Calculated properties

With DFT (PBE), we obtain for ordered Hf0.5Zr0.5SiO4 in No. 119 a harmonic average of the effective mass of holes over crystal directions of 2.371 m_0.
With DFT (r2SCAN), we obtain for TiHf2O6 in No. 164 a harmonic average of the effective mass of holes over crystal directions of 0.700 m_0.
Calculations on ordered Cd0.75Zn0.25S0.25Se0.75 in No. 8 (under biaxial strain of +1% in the (001) plane) with DFT (PBE) yield a harmonic average of the effective mass of holes over crystal directions of 0.205 m_0, an elastic strain energy of 1.074 meV atom⁻¹ and a mean in-plane stress (negative in compression) of 0.645 GPa.
With DFT (PBEsol), we obtain for cubic barium metatitanate ((001) in-plane biaxial strain of +2.4%, no out-of-plane cell relaxation) (remark: doubtful) a harmonic average of the effective mass of holes over crystal directions of 1.192 m_0.
Calculations on SbI3 (antimony(III) iodide) in No. 173 (under uniaxial strain of -1.2% in the [11-20] direction) with GLLB-SC yield a harmonic average of the effective mass of holes over crystal directions of 2.642 m_0.
With DFT (r2SCAN), we obtain for ordered InP0.5As0.5 in No. 31 a harmonic average of the effective mass of holes over crystal directions of 0.119 m_0.
Calculations on a 2D slab of GeBiInTe4 with DFT (LDA) (remark: doubtful) yield a harmonic average of the effective mass of holes over crystal directions of 0.303 m_0.
With DFT (PBEsol), we obtain for AlIn2P2Sb in No. 44 (under uniaxial strain of +1% in the [001] direction) (remark: doubtful: the gap is so narrow that the bands may be inverted) a harmonic average of the effective mass of holes over crystal directions of 0.087 m_0.
Calculations on ZnSe in P3m1 (on the lattice of ZnS) with DFT (PBE) yield a harmonic average of the effective mass of holes over crystal directions of 0.270 m_0. When unstrained ZnSe (F-43m) is measured, the hole mass is 0.6 m_e (density-of-states).
With vdW-DF-cx, we obtain for KCaCO3F in P-6m2 (+2% biaxial strain in the (0001) plane) (remark: doubtful) a harmonic average of the effective mass of holes over crystal directions of 1.553 m_0.
With SCAN, we obtain for S (elemental sulfur) in No. 154 (at p = 4.5 GPa) a harmonic average of the effective mass of holes over crystal directions of 0.441 m_0.
With DFT (PBE), we obtain for ordered PbS0.25Se0.375Te0.375 in No. 25 (under uniaxial strain of -1% in the [001] direction) (remark: doubtful) a harmonic average of the effective mass of holes over crystal directions of 0.425 m_0.
With DFT (PBEsol), we obtain for cubic Y2O3 in Ia-3 (remark: doubtful: two programs disagree under PBEsol) a harmonic average of the effective mass of holes over crystal directions of 2.369 m_0.
With DFT (PBEsol), we obtain for SnTiPb2O6 in No. 25 a harmonic average of the effective mass of holes over crystal directions of 0.557 m_0.
With DFT (r2SCAN), we obtain for VScPb2O6 in No. 38 a harmonic average of the effective mass of holes over crystal directions of 0.593 m_0, a G_VRH of 36.69 GPa, a polycrystalline Young's modulus (Hill) of 95.87 GPa, a polycrystalline Poisson's ratio ν (Hill average) of 0.307 and a polycrystalline P-wave velocity of 4.234 km s⁻¹.
Calculations on AlBN2 in No. 160 (under biaxial strain of -2% in the (0001) plane) with DFT (PBEsol) (remark: doubtful) yield a harmonic average of the effective mass of holes over crystal directions of 0.733 m_0.